Cs1 F1 H1 (space group C2/m), under 3 GPa by HSE06 hybrid DFT => theoretical energy gap 7.34 eV
Ag1 Pd1 Sc1 (space group Cmcm), shear strain of +3% between the [010] and [100] directions by PET-MAD-S 1.6 (machine-learned potential) => strain energy Es 2.754 meV per atom, shear stress 1.643 GPa
AgIn5 (space group P4/mmm) by vdW-DF3-opt2 => theoretical energy gap 0.00 eV
K4Li4SeSTe2 (space group I4mm) by r2SCAN meta-GGA (remark: doubtful) => hole effective mass (harmonic mean over directions) 0.983 m_0